First-principles data

When the (101) surface of Zr5AlPb2 in I4/mcm (7.4 Å film) is calculated with r²SCAN+rVV10, the work function φ is 3.6 eV. We ran DFT-r2SCAN on Mo₅Ta₃ in I4mm and found that its computed energy band gap is 0.0 eV.